DFT results

B2GP-PLYP-D3(BJ)//ωB97X-D3(BJ) predicts that gaseous HfOI (name: iodooxohafnium) (remark: not checked against measurements) has an IE_v of 7.45 eV, an adiabatic ionisation potential (AIP) of 7.42 eV and an adiabatic electron affinity (AEA) of 1.96 eV. r²SCAN-D4//ωB97X-D3(BJ) gives gaseous Se(vinyl) (name: vinylselenium) (remark: not checked against measurements) an IE_v of 8.62 eV, a VEA of 1.95 eV, an adiabatic electron affinity (AEA) of 2.02 eV and an anion vertical detachment energy of 2.03 eV. r²SCAN-D4//ωB97X-D3(BJ) predicts that gaseous MgH(OEt) (name: ethoxohydridomagnesium) (remark: not checked against measurements) has an IE_v of 9.06 eV, an adiabatic ionisation potential (AIP) of 8.73 eV, an adiabatic electron affinity (AEA) of 0.39 eV and an anion vertical detachment energy of 0.93 eV. PBE0-D3(BJ)//ωB97X-D3(BJ) gives gaseous MoO(Me-amd) (name: (N,N'-dimethylacetamidinato)oxomolybdenum) (remark: not checked against measurements) an IE_v of 6.64 eV, an adiabatic ionisation potential (AIP) of 6.38 eV and a VEA of 0.18 eV. PBE0-D3(BJ)//ωB97X-D3(BJ) gives gaseous GaH (name: gallium monohydride) an IE_v of 8.37 eV. B2GP-PLYP-D3(BJ)//ωB97X-D3(BJ) gives gaseous WCp2H (name: bis(cyclopentadienyl)hydridotungsten) (remark: not checked against measurements) an IE_v of 6.12 eV, an adiabatic ionisation potential (AIP) of 5.98 eV, a VEA of 0.57 eV, an adiabatic electron affinity (AEA) of 0.76 eV and an anion vertical detachment energy of 0.81 eV. ωB97M-V//ωB97X-D3(BJ) gives gaseous W(CF3)Cl5 (name: pentachloro(trifluoromethyl)tungsten) (remark: not checked against measurements) an IE_v of 10.53 eV, an adiabatic ionisation potential (AIP) of 9.35 eV and a VEA of 3.98 eV. B2GP-PLYP-D3(BJ)//ωB97X-D3(BJ) gives gaseous RuH2 (name: ruthenium dihydride) (remark: not checked against measurements) an IE_v of 8.35 eV, an adiabatic IP (cation undergoes rearrangement) of 7.34 eV, a VEA of 0.34 eV, an adiabatic electron affinity (AEA) of 0.98 eV and an anion vertical detachment energy of 1.97 eV. ωB97M-V//ωB97X-D3(BJ) predicts that gaseous ZnMe2(NHMe2) (name: (dimethylamine)dimethylzinc) (remark: not checked against measurements) has an IE_v of 8.60 eV and an adiabatic ionisation potential (AIP) of 7.59 eV. r²SCAN-D4//ωB97X-D3(BJ) predicts that gaseous AlBr2I (name: dibromoiodoaluminium) (remark: this method's mean absolute error is over its lab check's limit) has an IE_v of 9.65 eV. PBE0-D3(BJ)//ωB97X-D3(BJ) predicts that gaseous Ru(iPrCp)2 (name: bis(isopropylcyclopentadienyl)ruthenium) (remark: an electronic state is unsure) has an IE_v of 6.94 eV. CCSD(T)//ωB97X-D3(BJ) predicts that gaseous nPrSH (name: 1-propanethiol) has an IE_v of 9.24 eV and an adiabatic ionisation potential (AIP) of 9.15 eV. PBE0-D3(BJ)//ωB97X-D3(BJ) predicts that gaseous LaCl2(SH) (name: dichloro(sulfanyl)lanthanum) (remark: not checked against measurements) has an IE_v of 9.71 eV, an adiabatic ionisation potential (AIP) of 8.81 eV, a VEA of 1.31 eV, an adiabatic electron affinity (AEA) of 1.39 eV and an anion vertical detachment energy of 1.50 eV. CCSD(T)//ωB97X-D3(BJ) gives gaseous SnMe2Br (name: bromodimethyltin) (remark: not checked against measurements) an IE_v of 7.81 eV, an adiabatic ionisation potential (AIP) of 6.92 eV, a VEA of 1.72 eV, an adiabatic electron affinity (AEA) of 2.44 eV and an anion vertical detachment energy of 2.87 eV. ωB97M-V//ωB97X-D3(BJ) gives gaseous VOBr2 (name: dibromooxovanadium) (remark: not checked against measurements; unsure, as CCSD(T) disagrees; the double hybrid and the other functionals disagree) an IE_v of 10.22 eV. B2GP-PLYP-D3(BJ)//ωB97X-D3(BJ) predicts that gaseous SiF3(NHMe) (name: trifluoro(methylamino)silane) (remark: not checked against measurements) has an IE_v of 10.32 eV and an adiabatic ionisation potential (AIP) of 9.62 eV. CCSD(T)//ωB97X-D3(BJ) gives gaseous Mo(NCMe)2 (name: bis(acetonitrile)molybdenum) (remark: not checked against measurements) an IE_v of 3.93 eV, an adiabatic ionisation potential (AIP) of 3.93 eV, an adiabatic electron affinity (AEA) of 0.57 eV and an anion vertical detachment energy of 1.50 eV. B2GP-PLYP-D3(BJ)//ωB97X-D3(BJ) predicts that gaseous Si(NHtBu)2 (name: bis(tert-butylamido)silicon) (remark: not checked against measurements) has an IE_v of 7.93 eV and an adiabatic ionisation potential (AIP) of 7.29 eV. ωB97M-V//ωB97X-D3(BJ) predicts that gaseous iPrNH2 (name: isopropylamine) has an IE_v of 9.39 eV and an adiabatic ionisation potential (AIP) of 8.62 eV. CCSD(T)//ωB97X-D3(BJ) predicts that gaseous LaBr2(NH2) (name: amidodibromolanthanum) (remark: not checked against measurements) has an IE_v of 9.66 eV, an adiabatic ionisation potential (AIP) of 8.73 eV, a VEA of 1.03 eV, an adiabatic electron affinity (AEA) of 1.14 eV and an anion vertical detachment energy of 1.22 eV. ωB97M-V//ωB97X-D3(BJ) predicts that gaseous WH2Cl2 (name: dichlorodihydridotungsten) (remark: not checked against measurements) has an IE_v of 8.55 eV, an adiabatic ionisation potential (AIP) of 8.24 eV, a VEA of 1.40 eV, an adiabatic electron affinity (AEA) of 1.82 eV and an anion vertical detachment energy of 2.24 eV. PBE0-D3(BJ)//ωB97X-D3(BJ) gives gaseous SiH3(SiMe3) (name: (trimethylsilyl)silane) an IE_v of 9.33 eV and an adiabatic ionisation potential (AIP) of 8.41 eV. ωB97M-V//ωB97X-D3(BJ) gives gaseous WF (name: tungsten monofluoride) (remark: not checked against measurements; includes a large, rough spin-orbit shift) an IE_v of 8.18 eV and an adiabatic ionisation potential (AIP) of 7.97 eV. CCSD(T)//ωB97X-D3(BJ) gives gaseous CuCl(NH2) (name: amidochlorocopper) (remark: not checked against measurements; lacks the spin-orbit correction) an IE_v of 9.92 eV.